Calculated properties

TiN (100), bare, reaction Rh(acac)3 → Rh(acac)2* + acac* (Rh(acac)3 = tris(acetylacetonato)rhodium), lateral cell area: 1.78 nm² / r²SCAN+rVV10 / Bader charge of the reacting Ti atom at the transition state 1.97 e / Bader charge of the reacting Rh atom at the transition state 0.88 e